1. zinc blende SiC, point defect Cr(Si), 3C polytype, charge 0, spin 1, about Td symmetry, nucleus: Si with 4 C at 1.89 Å, 4.36 Å from the atom with the most spin, mean of 6 alike: HSE (remark: the isotropic part lacks core polarization) ²⁹Si Fermi contact term -0.47 MHz, anisotropic ²⁹Si hyperfine constant b (A∥ = a + 2b) -0.21 MHz
2. β-Si3N4 (P63/m), Al on Si's site next to Hf on Si's site, charge 0, spin 1/2, about Cs symmetry, nucleus: Si with 4 N at 1.71 to 1.72 Å, 1.72 Å from the atom with the most spin: r2SCAN on HSE06 geometries (remark: the isotropic part lacks core polarization) ²⁹Si Fermi contact term 23.7 MHz, anisotropic ²⁹Si hyperfine constant b (A∥ = a + 2b) 0.33 MHz